* BeHg2ZnTe4 (R3m): PET-OMat-S (machine-learned potential) volume 31.3 Å³ per atom
* monoclinic Ag$_2$HgS$_2$SeSnTe (No. 8): DFT (PBEsol) volume 26.8 Å³ per atom
* orthorhombic Ge$_2$O$_6$ScTa (No. 38): PET-OMAD-S (machine-learned potential) volume 13.2 Å³ per atom
* TiAuAg2 (I4/mmm): PET-OMat-S (machine-learned potential) volume 17.2 Å³ per atom